First-principles data

Formula & Space group & Functional & Bulk elastic modulus [GPa] & observed \\
\hline
YbPdAuIn & F-43m & GGA-PBEsol & 101 & - \\
SrCu$_2$Al & R-3m & r²SCAN & 59 & - \\
SrThPt$_4$ & F-43m & r²SCAN & 163 & - \\
RbW$_2$O$_6$ & Cmmm & r²SCAN & 107 & - \\
Nb2InC & R-3m & r²SCAN & 163 & - \\
Mg$_2$Ti$_3$Pd$_{17}$Au$_6$ & P-1 & r²SCAN & 168 & - \\
cadmium oxyorthosilicate & R3m & r²SCAN & 133 & - \\
MoAlSi & Fdd2 & r2SCAN+rVV10 & 193 & - \\
CsNb$_5$W$_4$Si$_{18}$N$_{36}$ & Amm2 & r²SCAN & 73 & - \\
Ti$_4$Al$_2$ON & P-3m1 & r²SCAN & 167 & - \\
CeCo2Si2 & I4/mmm, tetragonal & r²SCAN & 129 & - \\
Sr$_3$SnO & R-3m & r2SCAN+rVV10 & 45 & - \\
SbAs$_3$S$_4$F$_6$ & Pbcm & r2SCAN+rVV10 & 15 & - \\
ZnHfTe & P4/nmm & GGA-PBEsol & 93 & - \\
TbNiZn & Pnma & r²SCAN & 95 & - \\
LaB2C & R-3m & r²SCAN & 142 & - \\
Li$_2$Sc$_2$Hf$_2$N$_5$ & P-3m1 & r²SCAN & 182 & - \\
Sr$_2$TeBr$_2$ & P-3m1 & r2SCAN+rVV10 & 29 & - \\
Na$_2$TaNbO$_4$ & Pmma & r2SCAN+rVV10 & 171 & - \\
Hf$_3$Sn$_2$O$_8$ & P2$_1$/c & r²SCAN & 69 & - \\
Ta16CuGe4C8Se8 & R3m & r²SCAN & 104 & - \\
PdW2N3 & P-6m2 & GGA-PBEsol & 318 & - \\
Ba$_2$AgBiO$_6$ & Fm-3m & r²SCAN & 119 & - \\
TiAgAl & P2/m & r²SCAN & 114 & - \\
BaMg$_3$CrO$_4$(PO$_4$)$_2$ & P-3 & r2SCAN+rVV10 & 67 & - \\
Bi$_2$TeO$_6$ & P2$_1$2$_1$2$_1$ & r²SCAN & 52 & - \\
HgCd$_3$Te$_4$ & P-43m & r2SCAN+rVV10 & 43 & - \\
CsMnSe$_2$ & C2/c & r2SCAN+rVV10 & 16 & - \\
argentous fluoride & P6$_3$/mmc & r2SCAN+rVV10 & 81 & AgF (6-coordinated, Fm-3m): bulk modulus = 61 GPa \\
NbMn$_2$Co$_4$Sn$_4$ & P4/mmm & r²SCAN & 50 & - \\
In$_2$Al$_3$P$_5$ & Cmc2$_1$ & r²SCAN & 81 & - \\
Nb7O8 & Cmmm & r²SCAN & 231 & - \\